DFT results

r2SCAN gives LaRhPdP (Cmcm) a shear modulus G of 50 GPa and an E of 132 GPa.
r2SCAN gives CsTi$_{3}$O$_{6}$ (Cmcm, orthorhombic) a shear modulus G of 30 GPa and an E of 79 GPa.
PBEsol predicts that La$_{5}$ThAlGe$_{5}$ (P2$_{1}$/m, monoclinic) has a shear modulus G of 37 GPa and an E of 95 GPa.
r2SCAN gives LiMnP$_{3}$O$_{9}$ (P2$_{1}$2$_{1}$2$_{1}$, orthorhombic) a shear modulus G of 39 GPa and an E of 100 GPa.
r²SCAN+U gives Ni$_{17}$Rh$_{2}$O$_{20}$ (P1, triclinic) a shear modulus G of 100 GPa and an E of 257 GPa.
r²SCAN+rVV10 predicts that NiPd$_{2}$Te$_{3}$Se$_{3}$ (P31m, trigonal) has a shear modulus G of 27 GPa and an E of 73 GPa.
r2SCAN gives NiIr (Pnma) a shear modulus G of 99 GPa and an E of 265 GPa.
r2SCAN predicts that PrNiSiN (P4/nmm) has a shear modulus G of 78 GPa and an E of 201 GPa.
r2SCAN predicts that GeOsSe (Pmn2$_{1}$, orthorhombic) has a shear modulus G of 111 GPa and an E of 267 GPa.
r2SCAN predicts that Ti$_{3}$GeSi$_{2}$ (Cmcm, orthorhombic) has a shear modulus G of 91 GPa and an E of 226 GPa.
r2SCAN predicts that Bi$_{11}$Sc$_{12}$SbO$_{36}$ (P1, triclinic) has a shear modulus G of 61 GPa and an E of 150 GPa.
r²SCAN+D4 predicts that ThTe$_{3}$ (thorium tritelluride) (P2$_{1}$/m, monoclinic) has a shear modulus G of 13 GPa and an E of 34 GPa.
r2SCAN predicts that ScZr11N16 (C2/m) has a shear modulus G of 107 GPa and an E of 268 GPa.
r2SCAN gives Ca$_{7}$CdO$_{8}$ (Fm$\bar{3}$m, cubic) a shear modulus G of 77 GPa and an E of 190 GPa.
r²SCAN+rVV10 predicts that BaGe (barium monogermanide) (Cmcm, orthorhombic) has a shear modulus G of 20 GPa and an E of 50 GPa.
r2SCAN gives Ba$_{4}$NiO$_{5}$ (Immm, orthorhombic) a shear modulus G of 43 GPa and an E of 110 GPa.